First-principles data

We ran r2SCAN with HSE06 band edges on largely disordered Pd3Lu on amorphous Al2O3 with 7 O/nm² between them (remark: a learned potential made the glass; doubtful) and found that its φ_Bp is 3.129 eV. We ran r2SCAN with HSE06 band edges on crystalline MoRu on top of a-ZrO₂, interfacial oxygen 2 nm⁻² (remark: a learned potential made the glass; doubtful) and found that its φ_Bp is 3.633 eV. We ran r2SCAN with HSE06 band edges on crystalline Zr3TiC4 on amorphous HfO2 with 7 O/nm² between them (remark: a learned potential made the glass; doubtful) and found that its φ_Bp is 4.18 eV. We ran r2SCAN with HSE06 band edges on crystalline TaWC₂ on top of a-Al₂O₃, interfacial oxygen 4.5 nm⁻² (remark: a learned potential made the glass; doubtful) and found that its φ_Bp is 4.176 eV. We ran r2SCAN with HSE06 band edges on epitaxial HfO2 on Si(001), with 6 added O atoms (remark: this method failed its lab check) and found that its valence band offset (barrier for holes from the semiconductor into the insulator) is 4.53 eV and its barrier from the valence band of the semiconductor to the conduction band of the insulator is 0.97 eV. When Lu₃Pt on top of a-Al₂O₃ is calculated with r2SCAN with HSE06 band edges (remark: a learned potential made the glass; doubtful), the φ_Bp is 5.019 eV. We ran r2SCAN with HSE06 band edges on MoNb on amorphous HfO2 (remark: a learned potential made the glass; doubtful) and found that its φ_Bp is 4.061 eV. We ran r2SCAN with HSE06 band edges on Y3Pt on amorphous HfO2 (remark: a learned potential made the glass; doubtful) and found that its φ_Bp is 4.595 eV. When the a-Tm₀.₅Zn₀.₅O₀.₉₁N₀.₂₃/4H-SiC insulator-semiconductor interface is calculated with r2SCAN with hybrid band edges (remark: a learned potential made the glass; 4f levels left out), the valence band offset (barrier for holes from the semiconductor into the insulator) is 1.068 eV. We ran r2SCAN with HSE06 band edges on crystalline WZr on top of a-Al₂O₃, interfacial oxygen 4.5 nm⁻² (remark: a learned potential made the glass; doubtful) and found that its φ_Bp is 4.674 eV. We ran r2SCAN with HSE06 band edges on Zn₃Ti on top of a-HfO₂ (remark: a learned potential made the glass; doubtful) and found that its φ_Bp is 4.148 eV. We ran r2SCAN with HSE06 band edges on Zr3Tl on amorphous Al2O3 (remark: a learned potential made the glass; doubtful) and found that its φ_Bp is 4.488 eV. When Fddd TiSi2(010) on P4/nmm PbClF(001) is calculated with r2SCAN+rVV10 with HSE06 band edges (remark: this method failed a lab check: a barrier's change between two metals on one substrate), the φ_Bp is 3.84 eV. When crystalline MoZrC₂ on top of a-HfO₂, interfacial oxygen 2 nm⁻² is calculated with r2SCAN with HSE06 band edges (remark: a learned potential made the glass; doubtful), the φ_Bp is 4.006 eV. When crystalline W₃Cr on top of a-ZrO₂, interfacial oxygen 4.5 nm⁻² is calculated with r2SCAN with HSE06 band edges (remark: a learned potential made the glass; doubtful), the φ_Bp is 3.68 eV. We ran r2SCAN with HSE06 band edges on largely disordered PbPt on amorphous HfO2 with 4.5 O/nm² between them (remark: a learned potential made the glass; doubtful) and found that its φ_Bp is 2.616 eV.